Q: What does HSE06 on r²SCAN geometries give for an O atom (bonded to 1 In and 2 Ga; 1.92 Å from the defect) at an O vacancy (charge +2; the missing O was bonded to 2 In and 1 Ga; nearest metals Ga at 2.0 Å, In at 2.3 Å, In at 2.6 Å, Ga at 2.9 Å and Ga at 3.7 Å) in amorphous In-Ga oxide (In:Ga = 2:1) (remark: such values missed their lab check; a learned potential made the glass)?
A: The ¹⁷O C_Q is 6.07 MHz.

Q: What does r2SCAN give for an O atom (bonded to 2 In and 1 Zn at 2.07 to 2.10 Å) in amorphous InZnO_x (In/Zn = 2/1) (pristine structure from quench run 4) (remark: such values missed their lab check; a learned potential made the glass; the sign means little, as η is near 1)?
A: The ¹⁷O C_Q is -1.31 MHz and the quadrupolar asymmetry is 0.94.

Task: estimate the r2SCAN result for an O atom (bonded to 2 Ga and 1 Zn; 2.46 Å from the defect) at interstitial H (charge -1; as H on metal; nearest metals Zn at 1.6 Å, Ga at 1.7 Å, Ga at 3.2 Å, Ga at 3.5 Å and Zn at 3.6 Å) in amorphous In-Ga-Zn oxide (In:Ga:Zn = 2:3:1) (remark: such values missed their lab check; a learned potential made the glass; usually not the lowest form at this charge).
Answer: ¹⁷O C_Q 6.04 MHz and quadrupolar asymmetry 0.18

Task: estimate the LAK on r²SCAN geometries result for an O atom (bonded to 4 In; 2.58 Å from the defect) at interstitial H (charge +1; as a hydroxyl; nearest metals In at 2.7 Å, In at 2.7 Å, In at 2.7 Å, In at 3.2 Å and In at 3.2 Å) in amorphous In-Ga-Zn oxide (In:Ga:Zn = 10:1:1) (remark: such values missed their lab check; a learned potential made the glass; the structure isn't a minimum in HSE06).
Answer: ¹⁷O C_Q 2.16 MHz

Task: estimate the r2SCAN result for an O atom (bonded to 2 In and 1 Zn at 1.92 to 2.08 Å) in amorphous InZnO_x (In/Zn = 1/2) (pristine structure from quench run 5) (remark: such values missed their lab check; a learned potential made the glass; the sign means little, as η is near 1).
Answer: ¹⁷O C_Q 4.43 MHz and quadrupolar asymmetry 0.93

Task: estimate the LAK on r²SCAN geometries result for an O atom (bonded to 4 In; 3.88 Å from the defect) at an O vacancy holding two H (charge 0; as two H on metals; the missing O was bonded to 3 In; nearest metals In at 1.8 Å, In at 2.2 Å, In at 2.3 Å, In at 3.1 Å and In at 3.3 Å) in amorphous InZnO_x (In/Zn = 5/1) (remark: such values missed their lab check; a learned potential made the glass; includes a lasting rearrangement of the glass).
Answer: ¹⁷O C_Q 2.35 MHz

Task: estimate the r2SCAN result for an O atom (bonded to 2 In and 2 Ga; 3.72 Å from the defect) at an O vacancy with one H 2.4 Å away (charge -1; as H on metal; the missing O was bonded to 1 In and 2 Ga; the metals nearest to the vacant site are Ga at 1.3 Å, In at 1.9 Å, Ga at 2.2 Å, Ga at 3.6 Å and In at 3.6 Å) in amorphous InGaO_x (In/Ga = 1/1) (remark: such values missed their lab check; a learned potential made the glass; metals trap two of the electrons, and in HSE06 such forms are almost never as stable as charge +1).
Answer: ¹⁷O C_Q 3.16 MHz and quadrupolar asymmetry 0.45

Q: What does r2SCAN give for an O atom (bonded to 3 In; 3.34 Å from the defect) at two interstitial H from a split H2 (charge 0; as one H on metal and a hydroxyl; the metals nearest to either H are Zn at 1.7 Å, Zn at 1.8 Å, In at 2.7 Å, Zn at 2.7 Å and Zn at 2.7 Å) in a-InGaZnO (In:Ga:Zn = 5:1:6) (remark: such values missed their lab check; a learned potential made the glass)?
A: The ¹⁷O C_Q is 5.53 MHz and the quadrupolar asymmetry is 0.28.

Q: What does HSE06 on r²SCAN geometries give for an O atom (bonded to 2 In and 2 Zn; 3.83 Å from the defect) at interstitial H (charge +1; as a hydroxyl; nearest metals In at 2.4 Å, Zn at 2.5 Å, Zn at 2.6 Å, In at 2.6 Å and In at 2.6 Å) in amorphous In-Ga-Zn oxide (In:Ga:Zn = 3:1:1) (remark: such values missed their lab check; a learned potential made the glass)?
A: The ¹⁷O C_Q is 2.49 MHz.

Q: What does LAK on r²SCAN geometries give for an O atom (bonded to 2 Ga and 1 Zn; 2.65 Å from the defect) at interstitial H (charge -1; as H on metal; nearest metals Ga at 1.5 Å, Zn at 2.3 Å, Ga at 3.1 Å, Ga at 3.2 Å and Ga at 3.2 Å) in a-InGaZnO (In:Ga:Zn = 1:2:1) (remark: such values missed their lab check; a learned potential made the glass; usually not the lowest form at this charge)?
A: The ¹⁷O C_Q is 5.08 MHz.

Task: estimate the LAK on r²SCAN geometries result for an O atom (bonded to 3 Ga; 3.95 Å from the defect) at interstitial H (charge +1; as a hydroxyl; nearest metals Ga at 2.6 Å, Ga at 2.6 Å, Ga at 2.7 Å, Ga at 3.1 Å and In at 3.3 Å) in amorphous InGaO_x (In/Ga = 1/2) (remark: such values missed their lab check; a learned potential made the glass; includes a lasting rearrangement of the glass).
Answer: ¹⁷O C_Q 5.53 MHz

Task: estimate the HSE06 on r²SCAN geometries result for an O atom (bonded to 2 In and 1 Ga; 3.62 Å from the defect) at an O vacancy holding two H (charge 0; as two H on metals; the missing O was bonded to 2 In, 1 Ga and 1 Zn; nearest metals Zn at 1.7 Å, Ga at 2.0 Å, In at 2.8 Å, In at 2.8 Å and In at 3.2 Å) in a-InGaZnO (In:Ga:Zn = 3:2:1) (remark: such values missed their lab check; a learned potential made the glass; includes a lasting rearrangement of the glass).
Answer: ¹⁷O C_Q 5.50 MHz

Task: estimate the HSE06 on r²SCAN geometries result for an O atom (bonded to 1 In, 1 Ga and 2 Zn; 3.05 Å from the defect) at an O vacancy holding one H (charge +1; as H on metal; the missing O was bonded to 1 In and 2 Zn; nearest metals Zn at 1.9 Å, Zn at 2.0 Å, In at 2.1 Å, In at 3.3 Å and Ga at 3.4 Å) in a-InGaZnO (In:Ga:Zn = 3:1:2) (remark: such values missed their lab check; a learned potential made the glass; the sign means little, as η is near 1).
Answer: ¹⁷O C_Q 2.04 MHz

Task: estimate the r2SCAN result for an O atom (bonded to 2 Ga and 1 Zn; 3.35 Å from the defect) at interstitial H (charge -1; as a hydroxyl; nearest metals Ga at 2.4 Å, Zn at 2.6 Å, Zn at 2.7 Å, Zn at 3.1 Å and Ga at 3.2 Å) in amorphous GaZnO_x (Ga/Zn = 2/1) (remark: such values missed their lab check; a learned potential made the glass; metals trap two of the electrons).
Answer: ¹⁷O C_Q 5.48 MHz and quadrupolar asymmetry 0.58

Q: What does r2SCAN give for an O atom (bonded to 1 In and 3 Zn at 2.03 to 2.21 Å) in a-InGaZnO (In:Ga:Zn = 2:1:3) (pristine structure from quench run 5) (remark: such values missed their lab check; a learned potential made the glass)?
A: The ¹⁷O C_Q is -2.99 MHz and the quadrupolar asymmetry is 0.36.

Task: estimate the LAK on r²SCAN geometries result for an O atom (bonded to 2 In, 1 Ga and 1 Zn; 2.85 Å from the defect) at interstitial H (charge -1; as H on metal; nearest metals Ga at 1.5 Å, Ga at 2.7 Å, Ga at 2.8 Å, Ga at 3.2 Å and Zn at 3.3 Å) in InGaZnO4 (amorphous, low density, 5.53 g/cm³) (remark: such values missed their lab check; a learned potential made the glass; usually not the lowest form at this charge; includes a lasting rearrangement of the glass).
Answer: ¹⁷O C_Q -1.94 MHz

Q: What does HSE06 on r²SCAN geometries give for an O atom (bonded to 3 Ga at 1.85 to 1.98 Å) in amorphous InGaO_x (In/Ga = 1/5) (pristine structure from quench run 5) (remark: such values missed their lab check; a learned potential made the glass)?
A: The ¹⁷O C_Q is 5.80 MHz.

Q: What does HSE06 on r²SCAN geometries give for an O atom (bonded to 3 In and 1 Zn; 3.11 Å from the defect) at an O vacancy holding one H (charge +1; as H on metal; the missing O was bonded to 3 In and 1 Zn; nearest metals Zn at 1.8 Å, In at 2.2 Å, In at 2.3 Å, In at 2.8 Å and In at 2.9 Å) in amorphous InZnO_x (In/Zn = 1/1) (remark: such values missed their lab check; a learned potential made the glass)?
A: The ¹⁷O C_Q is -3.24 MHz.

Q: What does LAK on r²SCAN geometries give for an O atom (of a hydroxyl; neighbours Zn at 1.94 Å (which has 4 O), Zn at 2.04 Å (4 O), Zn at 2.14 Å (4 O); H at 0.971 Å; 0.97 Å from the defect) at an O vacancy holding two H (charge +2; as one H on metal and a hydroxyl; the missing O was bonded to 1 Ga and 3 Zn; nearest metals Ga at 1.7 Å, Zn at 2.1 Å, Zn at 2.3 Å, Zn at 2.9 Å and Ga at 3.4 Å) in amorphous GaZnO_x (Ga/Zn = 1/2) (remark: such values missed their lab check; a learned potential made the glass)?
A: The ¹⁷O C_Q is -6.34 MHz and the quadrupolar asymmetry is 0.33.

Q: What does HSE06 on r²SCAN geometries give for an O atom (bonded to 2 Ga and 1 Zn; 2.49 Å from the defect) at interstitial H (charge -1; as a hydroxyl; nearest metals Ga at 2.4 Å, Ga at 2.5 Å, Ga at 2.9 Å, Ga at 3.0 Å and Ga at 3.2 Å) in amorphous GaZnO_x (Ga/Zn = 5/1) (remark: such values missed their lab check; a learned potential made the glass; metals trap two of the electrons; includes a lasting rearrangement of the glass)?
A: The ¹⁷O C_Q is 4.75 MHz.

Q: What does r2SCAN give for an O atom (bonded to 1 Ga and 2 Zn; 2.67 Å from the defect) at an O vacancy holding one H (charge -1; as H on metal; the missing O was bonded to 1 Ga and 2 Zn; nearest metals Zn at 1.5 Å, Zn at 2.1 Å, Ga at 2.7 Å, Ga at 2.9 Å and Ga at 3.4 Å) in amorphous GaZnO_x (Ga/Zn = 1/1) (remark: such values missed their lab check; a learned potential made the glass; metals trap two of the electrons)?
A: The ¹⁷O C_Q is 4.95 MHz and the quadrupolar asymmetry is 0.33.

Q: What does r2SCAN give for an O atom (bonded to 4 In; 3.38 Å from the defect) at an O vacancy holding one H (charge -1; as H on metal; the missing O was bonded to 4 In; nearest metals In at 2.0 Å, In at 2.3 Å, In at 2.3 Å, In at 2.3 Å and In at 3.6 Å) in amorphous InGaO_x (In/Ga = 3/1) (remark: such values missed their lab check; a learned potential made the glass; it may ionize in a larger cell; metals trap two of the electrons, and in HSE06 such forms are almost never as stable as charge +1)?
A: The ¹⁷O C_Q is -1.58 MHz and the quadrupolar asymmetry is 0.56.

Q: What does HSE06 on r²SCAN geometries give for an O atom (bonded to 1 Ga and 2 Zn at 1.79 to 1.90 Å) in amorphous GaZnO_x (Ga/Zn = 1/5) (pristine structure from quench run 4) (remark: such values missed their lab check; a learned potential made the glass)?
A: The ¹⁷O C_Q is 5.26 MHz.

Task: estimate the LAK on r²SCAN geometries result for an O atom (bonded to 2 Ga and 2 Zn; 3.17 Å from the defect) at an O vacancy holding one H (charge +1; as H on metal; the missing O was bonded to 2 Ga and 1 Zn; nearest metals Ga at 1.8 Å, Ga at 1.8 Å, Zn at 2.6 Å, Zn at 3.2 Å and Ga at 3.4 Å) in a-InGaZnO (In:Ga:Zn = 1:3:6) (remark: such values missed their lab check; a learned potential made the glass).
Answer: ¹⁷O C_Q 2.16 MHz

Q: What does LAK on r²SCAN geometries give for an O atom (bonded to 4 In; 2.97 Å from the defect) at interstitial H (charge +1; as a hydroxyl; nearest metals Ga at 2.7 Å, Ga at 2.7 Å, In at 2.8 Å, In at 2.8 Å and In at 3.0 Å) in amorphous In-Ga-Zn oxide (In:Ga:Zn = 4:1:1) (remark: such values missed their lab check; a learned potential made the glass)?
A: The ¹⁷O C_Q is -1.60 MHz.

Q: What does HSE06 on r²SCAN geometries give for an O atom (bonded to 2 In and 1 Zn; 2.71 Å from the defect) at an O vacancy (charge 0; the missing O was bonded to 3 In and 1 Zn; nearest metals In at 1.7 Å, Zn at 1.8 Å, In at 2.1 Å, In at 2.6 Å and Zn at 3.5 Å) in a-InGaZnO (In:Ga:Zn = 2:1:2) (remark: such values missed their lab check; a learned potential made the glass)?
A: The ¹⁷O C_Q is 6.02 MHz.

Task: estimate the r2SCAN result for an O atom (bonded to 3 In at 2.03 to 2.09 Å) in In2O3 (amorphous) (pristine structure from quench run 6) (remark: such values missed their lab check; a learned potential made the glass).
Answer: ¹⁷O C_Q 5.03 MHz and quadrupolar asymmetry 0.20

Task: estimate the HSE06 on r²SCAN geometries result for an O atom (bonded to 1 In and 2 Zn; to 1 In and 3 Zn without the defect; 2.88 Å from the defect) at an O vacancy (charge +2; the missing O was bonded to 1 In and 3 Zn; nearest metals Zn at 2.2 Å, Zn at 2.2 Å, In at 2.6 Å, Zn at 2.6 Å and Zn at 3.5 Å) in amorphous InZnO_x (In/Zn = 1/3) (remark: such values missed their lab check; a learned potential made the glass; the sign means little, as η is near 1).
Answer: ¹⁷O C_Q -4.12 MHz

Task: estimate the LAK on r²SCAN geometries result for an O atom (bonded to 2 In and 2 Zn; 3.07 Å from the defect) at an O vacancy holding two H (charge 0; as two H on metals; the missing O was bonded to 1 In, 1 Ga and 2 Zn; nearest metals Ga at 1.8 Å, Zn at 2.1 Å, In at 2.4 Å, Zn at 2.6 Å and Ga at 3.3 Å) in a-InGaZnO (In:Ga:Zn = 1:1:4) (remark: such values missed their lab check; a learned potential made the glass; the sign means little, as η is near 1).
Answer: ¹⁷O C_Q 2.27 MHz